First-principles data

bare W(110) surface, reaction nPrCOOH → C4H7O2* + H* (by C-H scission; nPrCOOH = butanoic acid), 1.13 nm² cell, gas at 10 Pa; transition-state theory on rev-vdW-DF2//r²SCAN+rVV10 (remark: this method missed its lab check on sticking probabilities); log10 of the reverse rate constant in s⁻¹ (250 °C) 6.6; log10 of the reaction probability per collision (250 °C) 0.0
amorphous HfO₂ capacitor with TiN(001) electrodes and 5.2 excess O atoms per nm², Hf atom (bonded to 5 O at 1.88 to 2.15 Å; bonded to the added O; 3.4 Å into the amorphous HfO2 from the electrode's outer plane) at interstitial O (4.3 Å into the amorphous HfO2 from the electrode's outer plane) in a stack; PBEsol ΔSCF on r²SCAN geometries (remark: atoms' shifts narrowly missed their lab check; one small model of the interface; the stack has a lower, rebuilt form; includes a wider rearrangement of the stack; atoms move off their sites; the shift's zero is unsure by a few tenths of an eV; the frozen core made Hf's shifts 21% too large in test molecules); core-level Hf 4f binding-energy shift (relative to the mean line 3 to 5.5 Å from the metal in the amorphous HfO2 without the defect) -0.56 eV; initial-state part of the Hf 4f shift (relative to the mean line 3 to 5.5 Å from the metal in the amorphous HfO2 without the defect) -0.68 eV; final-state (screening) part of the Hf 4f shift (relative to the mean line 3 to 5.5 Å from the metal in the amorphous HfO2 without the defect) 0.12 eV
amorphous InGaZnO4 (cooled at 270 K/ps), O atom (bonded to 1 In, 1 Ga and 2 Zn at 1.87 to 2.26 Å), defect-free, quenched sample 2; LAK on r²SCAN geometries (remark: such values missed their lab check; a learned potential made the glass; the sign means little, as η is near 1); quadrupole coupling C_Q of ¹⁷O -1.23 MHz
YCoGe₂ (Cmcm), r2SCAN structure, axes c < a < b; LAK + Boltzmann transport with a constant mean free path (remark: the same calculation in r2SCAN missed its lab check; so anisotropic that a polycrystal's value can lie far from the mean); apparent carrier density from the size of the mean Hall coefficient at 295 K 3.96 ×10²² cm⁻³; Hall mobility at 295 K per nm of mean free path 1.15 cm²/(V s)